Simulation summary

harmonic transition-state theory on rev-vdW-DF2 predicts that the reaction CH3CH2OH* → CH3CH2O* + H* on Mo(110) precovered with 1.7 C6H6 per nm² (1.75 nm² cell) (remark: this method missed its lab check on clean surfaces' barriers) has a log10 of the forward rate constant in s⁻¹ at 200 °C of 13.0, a log10 of the forward rate constant in s⁻¹ at 300 °C of 13.1, a log10 of the forward rate constant in s⁻¹ at 400 °C of 13.1 and a log10(k$_{rev}$/s⁻¹) at 300 °C, per site at unit coverages of -2.3.